Calculated properties

Formula, Space group, Case, Method, Remark, Result
"bare NiSi(010), in the setting Pnma, whose b is the shortest axis", -, "I atom (bonded to Hf, and to Ni of the surface; one of 2 alike) of intact adsorbed HfI4, coverage 0.89 per nm²", r²SCAN+rVV10, "the thin slab distorts; the surface is metastable, as it has a lower form; partly dissociated, with a bond stretched by over 18%; at best metastable, as a reacted form is lower", bonded I–Hf distance 2.95 Å; I–Ni(surf) bond length 2.76 Å; vertical distance above the highest heavy atom of the adsorbate-free surface 2.7 Å
clean 4H-SiC(112̄0) surface, -, "Si atom (in ClH2Si; bonded to 2 H and Cl, and to C of the surface) of reacted SiH2Cl2 (split into ClH2Si (on C and Si) and Cl (on Si)), surface coverage 0.93 nm⁻²", r²SCAN on r²SCAN+rVV10 geometries, other products may be lower, "ground-state Bader charge of Si 2.67 e; Q_Bader of Si (final state, incl. core-hole charge) 1.68 e; increase in the adsorbate's Bader electron population with the core hole (an overestimate of the charge transfer) 0.83"
hexagonal GaN, -, "defect pair of Ga-site Ge and the N self-interstitial (Ge_Ga–Nᵢ), energetically preferred configuration in each charge state", DFT-r2SCAN, not checked against measurements, "relaxation volume for q = +1, EF at the VBM 11.8 Å^3; ΔV_rel (q = +1, EF = EC) 17.5 Å^3; slope of defect formation energy vs. (001) biaxial tensile strain, charge state +1, Fermi level at VBM -240 meV/%; dE_f/dε for uniaxial stress ∥ [100] (ε > 0 in tension, q = +1, EF = E_VBM, min. over orientations) -140 meV/%; strain coefficient of the formation energy (tension positive) for uniaxial loading along [100] with free lateral relaxation, most positive over orientations, charge +1, Fermi level at EV -24 meV/%"
tetragonal MoSi₂, No. 139, "vacancy-assisted Sc migration, substitutional on the Mo site, paired with V_Mo", PBEsol on r²SCAN geometries, the same calculation in r2SCAN missed its lab check; may not be converged with the cell's size; an upper bound, diffusion activation energy at constant vacancy concentration 5.94 eV
α-cristobalite SiO2(101) with 4.9 single silanols per nm², -, "reaction O-Co(iPr-amd)* + HCOOH → O-Co(O2CH)* + HiPr-amd (co-reactant's ligand exchange; following O-H* + Co(iPr-amd)2 → O-Co(iPr-amd)* + HiPr-amd; the grafted Co is bonded to one O and one OH of the surface; iPr-amd = N,N'-diisopropylacetamidinato), 1.63 nm² cell", RPBE//r²SCAN+rVV10, r2SCAN+rVV10 missed its lab check on barriers; a lower path may exist; the reference surface isn't in its lowest form; the reference surface relaxed to a lower form, "activation energy from the adsorbed state 0.14 eV; saddle-point energy relative to the separated reactants -0.06 eV; backward barrier from the adsorbed products 0.80 eV; overall activation energy, largest rise from any state to a later one, with desorption included 0.36 eV"
"thermal ALD of Ru on Ru(10-11) from Ru(PhEt)(chd), then O2, then H2", -, "doses: 10 Pa for 2 s then 100 Pa for 10 s then 100 Pa for 10 s, with 5 s purges, PhEt: ethylbenzene, chd: 1,3-cyclohexadiene", a mean-field microkinetic model on optB88-vdW//rev-vdW-DF2 (worse than guessing on published processes), "this model missed its lab check; the model has no sink for the precursor's carbon, so any that stays limits growth; no sign that the precursor is stable; saturation is unsure, as dense layers rebuild the surface", high-temperature end of the ALD window for a scan from 50 to 400 °C 400 °C
the reaction Rh(EtCp)(chd)* + O* → Rh(cyclo[CH2CHCHCHCHCH])(EtCp)* + OH* on Rh(111) precovered with 7.6 O per nm², -, "1.57 nm² cell, chd: 1,3-cyclohexadiene", rev-vdW-DF2, this method missed its lab check on clean surfaces' barriers; the layer has a lower arrangement that the search missed; the search may have missed a lower arrangement of the layer; it binds differently on the clean surface; the clean surface's cell may differ in width, "coverage-induced shift of the transition-state energy from its clean-surface value, both relative to the gas phase 0.56 eV"
beta-Ga2O3, C2/m, "Tc on Ga's site, charge +3, spin 1/2, on the Ga site with 4 O at a mean 1.84 Å, about Cs symmetry", r²SCAN on HSE06 geometries, -, integrated spin density summed over all Ga sites 0.03 electrons; integrated spin density summed over all O sites 0.29 electrons; integrated spin density summed over all Tc sites 0.68 electrons
reduction of neutral [WO₂Cl₂(H₂O)₂] to the monoanion [WOCl₂(OH)₂(H₂O)]⁻ in water, -, -, LC-ωPBE-D3(BJ)/SMD//B3LYP-D4 with no outer waters and a literature proton hydration energy, the same calculation in ωB97M-V/SMD missed its lab check; the method's mean absolute error on like measurements is 0.44 V, standard-state reduction potential referenced to SHE 0.09 V
an extra Mg atom in amorphous La2O3, -, Fermi level at mid-gap, PBEsol on r²SCAN geometries, not checked against measurements; a learned potential made the glass; this method may prefer other sites, thermodynamically stable charge state 2 e
gas-phase ligand exchange Mo((CH3)3CN)2(N(CH3)2)2 + AlH3 → MoH((CH3)3CN)2(N(CH3)2) + AlH2(N(CH3)2), -, -, PW6B95-D3(BJ)//ωB97X-D3(BJ) (ωB97X-V for some structures), not checked against measurements, "ΔHTS (298 K, singlet, step 2 of 2, vs. separated reactants) -119.1 kJ mol⁻¹"
SiI₂(OCH₃)₂ + HI → SiI₃OCH₃ + CH₃OH (gas-phase protonolysis), -, -, transition-state theory with Eckart tunneling on PW6B95-D3(BJ)//ωB97X-D3(BJ), the same calculation in ωB97M-V missed its lab check on rates, "log10 rate constant (cm3 molecule-1 s-1, 100 °C, high-P limit) -25.9; log10 rate constant (cm3 molecule-1 s-1, 200 °C, high-P limit) -23.4; log10 rate constant (cm3 molecule-1 s-1, 300 °C, high-P limit) -21.8; log10 rate constant (cm3 molecule-1 s-1, 400 °C, high-P limit) -20.6"
interstitial O near the interface of SiO2 on the polar faces of Al0.25Ga0.75N, -, "5.7 Å into the amorphous SiO2 from interface 2, the N face, (000-1), of Al0.25Ga0.75N against SiO2, bonded to 1 O + 1 Si at charge +1, bonded to 1 Ga + 1 Si at charge -2, Fermi level at the VBM of Al0.25Ga0.75N, against O2 molecules", DFT-HSE06, one site in one model; not checked against measurements, ΔHf (q = +1) 0.97 eV; ΔHf (q = 0) 1.36 eV
dangling bond of O3≡Si• type near the Si(110)/SiO₂ interface, -, "4.3 Å into the amorphous SiO2 from interface 2, total charge 0, reaction: Si• + H2O → Si-OH + H", RPBE, one path at one site in one model; an end point may not be fully relaxed; the path dips below its end; not checked against measurements, "FS energy referenced to the separated reactants, neutral dangling bond and gas-phase H₂O 0.33 eV"
interstitial H at the coincidence interface of C54 TiSi2(001) with Si-terminated 3C-SiC(111), -, "one solute atom per 0.59 nm², matched at 3:7 surface cells, rotated by 10.7°, SiC strained by 1.6% and 1%, with a the shortest axis and c the longest", DFT-r2SCAN, "not checked against measurements; an idealized interface, with no sites tried inside the SiC", "free-surface segregation energy (interstitial, bulk TiSi₂ reference, solute on the TiSi₂ fracture face, negative = binding) -0.90 eV"
ordered Hf₀.₅Zr₀.₅O₂, No. 7, "defect pair of Zr-site Al and Zr-site Al (AlZr–AlZr), polar orthorhombic phase, Hf and Zr in alternate (001) planes, charge -1, spin 1/2, about C1 symmetry, nucleus: Al with 6 O at 1.87 to 2.04 Å, part of the defect, 1.87 Å from the atom with the most spin", DD-PBE0 on HSE06 geometries, this charge is never the stable one; the isotropic part lacks core polarization, isotropic component of the aluminum-27 hyperfine interaction -28.8 MHz; axial part b of the aluminum-27 hyperfine interaction (A∥ = A_iso + 2b) 1.31 MHz